Computed values

DFT (PBEsol) gives monoclinic Ba₂Zn₂PAsO [Cm] an E_f of -1.2 eV atom⁻¹.

DFT-LDA gives an In_Si center in hafnon (hafnium orthosilicate) (1 out of 8) (remark: doubtful) a cell spin magnetic moment of 0.000 Bohr magnetons and a maximum local spin moment of 0.000 Bohr magnetons.

optB88-vdW predicts that a (001)-oriented film of Pt₂SnBi (~15 Å thick ({10-10} of the parent hexagonal lattice), outermost Bi replaced by Sb) (remark: doubtful) has an electronic DOS in a window of about ±0.2 eV centered on the Fermi energy of 0.471 states/eV per atom.

r2SCAN meta-GGA predicts that the (001) surface of NiB [Cmcm] (10.4 Å film) has an E_vac − EF of 5.3 eV.

HISS gives a (110)-oriented surface of tetragonal TiTa₄Mo₅ [P4/mmm] (t_film = 4.5 Å) a theoretical energy gap of 0.0 eV.

HISS predicts that monoclinic La₃BiTe₂ [C2/m] has an electronic DOS in a window of about ±0.4 eV centered on the Fermi energy of 0.442 states/eV per atom.

r2SCAN meta-GGA gives the (010) surface of Pb3SeTe2 [C2/c] (20.2 Å film) an E_surf of 0.3 J m-2.

DFT (PBEsol) predicts that a (110)-oriented surface of cubic HfNbMnCo [F-43m] (t_film = 4.3 Å) has an E_vac − EF of 4.1 eV.